Calculated properties

Compound; Space group; Case; Theory; Remark; Result
CH3CH2O adsorbed on Ru(0001) precovered with hexafluoroacetylacetonate at 1.3 per nm²; -; 1.59 nm² cell, hfac: hexafluoroacetylacetonate; rev-vdW-DF2; -; "minimum adsorbate–surface O–Ru distance 2.14 Å; intra-adsorbate C–H bond length 1.10 Å; d_C–C of the adsorbed species 1.51 Å; intra-adsorbate C–O bond length 1.45 Å"
SiH2I2 adsorbed on the Cl-precovered (6.9 nm⁻²), Ni/Si-terminated NiSi(111) surface; -; 1.16 nm² cell; rev-vdW-DF2; it may split as it lands; "net Bader charge of the adsorbate 0.03 e; Δφ on adsorption 0.11 eV; harmonic ν_max of the adsorbate 2201 1/cm"
amorphous oxide of In and Ga in the atomic ratio 1:5; -; O atom (neighbours Ga at 1.84 Å (which has 5 O), Ga at 1.96 Å (5 O), Ga at 1.98 Å (5 O), Ga at 2.21 Å (5 O)), defect-free, quenched sample 8, 1 eV broadening, energy scale calibrated to ZnO's measured peak; r2SCAN with a full core hole; "such values missed their lab check; a learned potential made the glass"; "photon energy at which the O K-edge absorption cross section first reaches 0.25 Mb 532.96 eV; center of mass of the O K-edge XAS spectrum between 528 and 548 eV 539.34 eV; O K-edge NEXAFS peak position (1st of 4) 534.5 eV; O K-edge NEXAFS peak energy (2nd peak out of 4) 539.6 eV; position of the 3rd of 4 oxygen K-edge X-ray absorption peaks 541.8 eV; O K-edge XAS peak position (4th of 4 peaks) 545.2 eV"
IrO2; P42/mnm; La migration by the vacancy mechanism, on Ir's site, paired with a vacancy of Ir, rich limits set by the pure elements or spontaneous vacancies, ignoring other compounds; r2SCAN; "this method missed its lab check; a structure wasn't relaxed in its final electronic state; diffusion in real samples may be far faster"; "activation energy of diffusion with equilibrium vacancies, Ir-rich 7.39 eV; activation energy of diffusion with equilibrium vacancies, O-rich 4.53 eV"
CuAu-I ordered In0.5Ga0.5As; P-4m2, no. 115; complex formed by an In vacancy and Si on the In site, In and Ga in alternate (001) planes (the real alloy is mostly random), charge -2, Cs symmetry, local vibrational mode: the highest of 3; r2SCAN; -; Δω_harm (²⁸Si→³⁰Si at defect Si) -10.0 1/cm
bare m-HfO2(-111) surface; -; "Ti atom (in C9H21O3Ti; bonded to 3 O, and to 2 O of the surface) of the adsorbed product of the step Ti(OiPr)4 → Ti(OiPr)3* + OiPr*, coverage 0.76 per nm²"; HSE06 ΔSCF on r2SCAN+rVV10 geometries; "its lab check passed, but had no case like this; its calibration, in a metal, may not carry over; the product may have lower forms; less sure, as electrons probably drifted into a level that the hole pulls down; less sure for a transition metal in a compound"; EB(Ti 2p3/2) (adsorbate-free surface E_vac = 0, calibrated to one experimental line) 463.08 eV
gaseous InMe2(Me-amd); -; name: (N,N'-dimethylacetamidinato)dimethylindium; G0W0@ωB97X-D3(BJ)//ωB97X-D3(BJ); not checked against measurements; "binding energy of occupied level 8, counted from the highest, with levels of like energy grouped 13.6 eV; binding energy of occupied level 9, counted from the highest, with levels of like energy grouped 13.9 eV; binding energy of occupied level 10, counted from the highest, with levels of like energy grouped 14.4 eV; binding energy of occupied level 11, counted from the highest, with levels of like energy grouped 14.7 eV; binding energy of occupied level 12, counted from the highest, with levels of like energy grouped 15.6 eV; binding energy of occupied level 13, counted from the highest, with levels of like energy grouped 16.1 eV"
2H-WSe2; P6_3/mmc, no. 194; complex formed by O on the Se site and O on the Se site, 2H polytype, at the measured lattice, charge 0, D3h symmetry, atom: one of the defect's two O, with 3 W and 1 O as neighbours; r2SCAN; -; "largest wavenumber from the one-atom partial Hessian (rest of the lattice frozen) 582 1/cm; Einstein-oscillator wavenumber ν̃_E for one atom vibrating along its second-stiffest axis in an otherwise rigid lattice 462 1/cm; Einstein wavenumber along the softest principal axis (all other atoms fixed) 460 1/cm"
w-AlN; -; complex formed by an Al vacancy and Zr on the Al site, charge 0, spin 1, about Cs symmetry, nucleus: Al with 4 N at 1.87 to 1.89 Å, 1.87 Å from the atom with the most spin, mean of 2 alike, the higher in isotropic coupling's size of 2 such; HSE06; -; "²⁷Al nuclear quadrupole coupling constant (NQCC) 3.01 MHz; electric field gradient asymmetry parameter 0.80; N↑ − N↓ in the atom's Voronoi cell 0.000 electrons; l = 0 projected spin population in the atom's PAW sphere -0.003 electrons; p-projected spin magnetization within the atom's PAW sphere -0.005 electrons; integrated d spin density inside the atomic PAW sphere 0.004 electrons"
amorphous oxide of In and Zn in the atomic ratio 1:2; -; O atom (neighbours Zn at 1.97 Å (which has 4 O), Zn at 2.00 Å (4 O), In at 2.12 Å (6 O), Zn at 2.19 Å (5 O)), defect-free, quenched sample 3, 1 eV broadening, energy scale calibrated to ZnO's measured peak; LAK with a full core hole on r2SCAN geometries; "such values missed their lab check; a learned potential made the glass"; "photon energy at which the O K-edge absorption cross section first reaches 0.25 Mb 531.53 eV; center of mass of the O K-edge XAS spectrum between 528 and 548 eV 538.46 eV; O K-edge NEXAFS peak position (1st of 4) 533.2 eV; O K-edge NEXAFS peak energy (2nd peak out of 4) 536.4 eV; position of the 3rd of 4 oxygen K-edge X-ray absorption peaks 538.8 eV; O K-edge XAS peak position (4th of 4 peaks) 546.0 eV"
beta-Si3N4; -; complex formed by Ge on the Si site and Ge on the Si site, charge -1, spin 1/2, about C1 symmetry, nucleus: N with 2 Si at 1.66 to 1.69 Å and 1 Ge at 1.93 Å, 1.93 Å from the atom with the most spin; r2SCAN on HSE06 geometries; "this charge is never the stable one; in a test radical the isotropic part was over 25% off the all-electron value"; "isotropic part of the nitrogen-14 hyperfine tensor 93.2 MHz; nitrogen-14 anisotropic hyperfine parameter (A∥ − a)/2 7.49 MHz"
aqueous-phase ligand substitution step [Ge(OH)6]²⁻ + C6H6O3 ⇄ [Ge(C6H5O3)(OH)5]²⁻ + H2O; -; ligand, in any protonation state: maltolate; r2SCAN-D4/SMD//B3LYP-D4 with 12 explicit outer waters; not checked against measurements, and ωB97M-V/SMD's mean absolute error on binding constants is 2.5 log units; common logarithm of the reaction equilibrium constant at 25 °C 3.3
4H-SiC(0001), with one H on each top Si atom; -; "etch step (*C)SiF3 + HF(g) + H2O(g) → *CH + H2O(g) + SiF4(g) (HF breaking the last Si-C back bond, with H2O as the proton's relay; once the site has reacted with 2 HF), 0.98 nm² cell"; r2SCAN+rVV10; on the hexagonally stacked one of this polytype's two terraces; "slab valence band maximum (VBM) including surface states, relative to vacuum, before reaction -6.46 eV; E_LUMO − E_vac of the slab before reaction -3.65 eV"
hydroxylated (0001) face of La2O3 in the hexagonal phase with an areal density of 10.0 OH per nm²; -; "band of the bend of OH bonded to two La (mixed with the bend of OH bonded to three La; the 2nd highest in wavenumber of 3 such; one mode per cell) at the reacting site before the step O-H* + HfCl4 → O-HfCl3* + HCl, 1.2 nm² cell"; r2SCAN+rVV10; "not checked against measurements; one of several forms of this termination"; IR intensity per cell from the dynamic dipole normal to the surface 46 km/mol
the reaction Sc(Me-amd)Cp2(g) + 1/2 Si2H6(g) → ScSi(s) + 5/2 CpH(g) + 3/2 HCN(g) + 11/4 H2(g) + 1/4 N2(g); -; Me-amd: N,N'-dimethylacetamidinate; ωB97M(2) with measured sublimation enthalpies and rev-vdW-DF2's formation energy of the solid; the same calculation in ωB97M-V missed its lab check; ΔH(298 K) of reaction 5.08 eV
zincblende GaAs; F-43m, no. 216; complex formed by a Ga antisite on the As site and a Ga antisite on the As site, charge +1, spin 1/2, about Cs symmetry, nucleus: Ga with 5 Ga at 2.38 to 2.91 Å, part of the defect, 2.91 Å from the atom with the most spin; PBEsol on HSE06 geometries; "the ground state is unsure; the isotropic part lacks core polarization"; "isotropic hf interaction constant a of ⁶⁹Ga -0.92 MHz; anisotropic part (A∥ − a_iso)/2 of the ⁶⁹Ga hyperfine interaction -1.72 MHz"
amorphous HfO2 on amorphous In3GaZn2O8; -; "O atom (bonded to 3 Hf at 2.00 to 2.22 Å; 2.8 Å from the defect's centre; 1.9 Å into the amorphous HfO2 from the interface) at an O vacancy (charge 0; 0.7 Å into the amorphous In3GaZn2O8 from the interface) in a stack"; PBEsol ΔSCF on HSE06 geometries; "atoms' shifts narrowly missed their lab check; one small model of the interface"; "O 1s BE shift vs. the same atom without the defect 0.00 eV; initial-state component of the O 1s CLS vs. the same atom in the defect-free cell 0.08 eV; final-state component of the O 1s CLS vs. the same atom in the defect-free cell -0.08 eV"
aqueous cleavage of the Si-O bond of Si(OH)2-O in the ring Si(OH)2O(SiH2O)3 (a cluster model of SiO2) by OH⁻ with N(CH3)4⁺; -; 3 further explicit waters, etchant at 1 mol/L, its parts already together, associative path; ωB97M-V/SMD//B3LYP-D4; this method missed its lab check; "Δ‡G at 25 °C (greatest increase from the reactants or any preceding local minimum) 52.8 kJ mol⁻¹; log10 of the pseudo-first-order Eyring rate constant per bond in s⁻¹ at 25 °C and 1 mol/L preassociated etchant 3.5"
amorphous oxide of Ga and Zn in the atomic ratio 5:1; -; O atom (bonded to 2 Ga and 1 Zn at 1.84 to 1.97 Å), defect-free, quenched sample 3; HSE06 on r2SCAN geometries; "such values missed their lab check; a learned potential made the glass"; ¹⁷O quadrupole coupling constant (C_Q) 5.91 MHz
In_Cd-doped wurtzite CdSe (P63mc, 2.78% of Cd sites, 4.9×10²⁰ cm⁻³); -; periodic array of neutral dopants, at the undoped r2SCAN+rVV10 lattice, site symmetry 3m; r2SCAN; not checked against measurements; "average bond length around In 2.631 Å; d_min(In–NN) 2.630 Å; longest In nearest-neighbor bond length 2.636 Å; In off-center displacement 0.00 Å; average nearest-neighbor distance of the replaced atom in the undoped crystal 2.642 Å"
C interstitial near the amorphous Al2O3/amorphous InGaZn4O7 interface; -; 2.0 Å into the amorphous Al2O3 from interface 2, bonded to 1 Al + 2 O at charge +2, bonded to 2 Al + 1 O at charge 0; HSE06; "one site in one model; one charge is only metastable; includes a wider rearrangement of the stack; not converged with the cell's size; this method missed its lab check; includes rebonding"; mass-weighted atomic displacement on charge capture or emission, ΔQ (+2/0) 17.6 amu^½ Å
lone Pt adatom on 1.5% biaxially compressed Ni(111); -; -; transition-state theory on r2SCAN+rVV10 with RPBE's prefactor; "not checked against measurements; only a scale, as the barrier is under 3 kT"; "jump rate per path along the easiest diffusion direction at 250 °C 1.6e+11 s⁻¹; jump rate per path along the easiest diffusion direction at 400 °C 2.6e+11 s⁻¹"
shorted FeCAP made of (001)-oriented Pca21 Hf0.5Zr0.5O2 and (111)-oriented, titanium-terminated TiN electrodes; -; 8 cation planes thick, ordered alloy, rock-salt TiN strained to fit the film, abrupt single-domain model, polarization counted from cubic fluorite, with 1/2 O removed for each outermost cation at its top interface, at the bottom electrode; RPBE on r2SCAN+rVV10 geometries; "the same calculation in r2SCAN+rVV10 missed its lab check; includes any change in the interface's bonding"; n-type SBH difference between polarization states (away from minus toward the electrode) 0.53 eV
Ta2AlC; P63/mmc; N migration by the interstitial mechanism, in the slowest direction, along [001]; r2SCAN+rVV10 + harmonic transition-state theory on rescaled r2SCAN geometries and vibrations; "not checked against measurements; one saddle of the network is mostly a move of host atoms, with an assumed prefactor"; "log10 of the diffusion coefficient in m²/s at 100 °C -93.8; log10 of the diffusion coefficient in m²/s at 400 °C -54.3; log10 of the diffusion coefficient in m²/s at 800 °C -35.9; diffusion activation energy Q (from the slope of the Arrhenius plot at 400 °C) 6.57 eV; log₁₀ of the diffusivity prefactor in m²/s at 400 °C -5.1"